Calculated properties

GGA-PBEsol predicts that Co3RuPd2 [P2_1/m] has a full-QHA αV/3 at 300 K (PBEsol) of 11.2 ppm/K and a degree of cancellation of the positive part of the thermal expansion by negative-γ phonon modes at 300 K with the PBEsol functional of 0.00 %.